DFT results

niobium boride (Nb3B4) (space group Immm), dilute Mg impurity by DFT-r2SCAN => heat of solution of Mg on Nb's site 0.58 eV, heat of solution of Mg on Nb's site at saturation 0.58 eV, change of volume by one atom of Mg on Nb's site -0.2 Å³
Ca2GeN2 (space group P42/mbc), (001) face by DFT-r2SCAN => surface energy 0.65 J/m²
CsB3O5 (cesium triborate) (space group P212121) by DFT-r2SCAN => density 3.22 g/cm³, energy above competing phases 6 meV/atom, cohesive energy 6.30 eV/atom; vs experimental value: density = 3.357 g/cm³ (single crystal)
intermetallic Hf2Pt3 (space group I4/mmm) by DFT-r2SCAN => volume 17.6 Å³ per atom
lithium tin selenide (Li4Sn3Se8) (space group C2/m) by DFT-r2SCAN => magnetic moment 0.00 μB per atom
wurtzite zinc telluride by DD-RSH-CAM with spin-orbit coupling => calculated excess of the least direct gap over the band gap by DD-RSH-CAM 0.00 eV
Y5SiTe4 (space group C2/m), (31-2) face by RPBE => adsorption energy of N by RPBE -0.88 eV
θ-tantalum nitride, interstitial B atom (B_i) by DFT-r2SCAN => binding energy of one added B atom -5.92 eV, volume that one added B atom takes up 5.8 Å³, change of the cell's net moment with one B atom added 0.00 μB
Ag2CdSiTe2Se2 (space group C2) by DFT-r2SCAN => formation energy -0.33 eV per atom
zirconium beryllium tin arsenide (ZrBe8Sn7As16) (space group I-4), (114) face by DFT-r2SCAN => surface energy 0.86 J/m²
Zr5Ge4 (space group P63/mcm), (21-31) surface by DFT-r2SCAN => surface energy 1.82 J/m²
tantalum sulfide (Ta2S) (space group Pbcm), interstitial F atom (F_i) by DFT-r2SCAN => binding energy of one added F atom 1.97 eV, volume that one added F atom takes up 18.9 Å³, change of the cell's net moment with one F atom added 0.00 μB
CuIn2AsTe2 (space group I-4m2) by a search for surface states (r²SCAN+rVV10) (remark: a narrow gap among heavy atoms, without spin-orbit coupling) => calculated reach of empty surface states into the gap 0.00 eV, calculated reach of filled surface states into the gap 0.00 eV, calculated part of the gap that surface states fill 0.00 eV
tantalum tungsten molybdenum arsenide (Ta3WMoAs4) (space group Cm) by DFT-r2SCAN => bulk modulus 149 GPa
strontium copper silicide (SrCu2Si2) (space group I4/mmm) by DFT-r2SCAN => shear modulus 62 GPa, Young's modulus 152 GPa
Sc2TiO5 (space group Cmc21) by DFT-r2SCAN => volume 12.5 Å³ per atom
hafnium iron silicide (Hf2FeSi2) (space group C2/m) by DFT-r2SCAN => shear modulus 105 GPa, Young's modulus 256 GPa
yttrium bismuth selenide (Y3BiSe2) (space group P-3m1) by DFT-r2SCAN => density 6.67 g/cm³, energy above competing phases 23 meV/atom, cohesive energy 4.98 eV/atom, states at Fermi level 0.39 per eV per atom
Al2S3 (aluminium sulfide) (space group Cc) by r²SCAN+rVV10 => magnetic moment 0.00 μB per atom
gold indium oxide (AuInO2) (space group R-3m) by DFT-r2SCAN => density-of-states mass of the electrons 0.41 mₑ, density-of-states mass of the holes 3.40 mₑ, electrons' least distance to the next band, among the states near their edge 3.67 eV, electron mass in the lightest direction 0.39 mₑ, electron mass in the heaviest direction 0.42 mₑ, distance from the electrons' edge to the other spin's 0.00 eV
Ho2CoC (space group Immm) by DFT-r2SCAN (remark: 4f levels left out) => calculated band gap 0.00 eV
Cu2CdGeTe3S (space group Cm), (001) surface by DFT-r2SCAN => surface energy 0.32 J/m²
Al2SiTe (space group I-42d) by the study of doping limits (r²SCAN, against HSE06's band edges) => n-type doping limit below the conduction-band bottom 0.059 eV, p-type doping limit above the valence-band top 0.49 eV
intermetallic La2Pd5Zn5 (space group Pmmm), neutral Zn vacancy (V_Zn), Zn-rich growth conditions by DFT-r2SCAN => formation energy 1.19 eV